Calculated properties

With HSE06 on r²SCAN geometries, we obtain for an O atom (bonded to 2 In and 2 Zn at 2.01 to 2.20 Å) in amorphous InGaZnO4 of low density (5.24 g/cm³) (defect-free, quenched sample 4) (remark: such values missed their lab check; a learned potential made the glass) a NQCC C_Q for ¹⁷O of 3.15 MHz.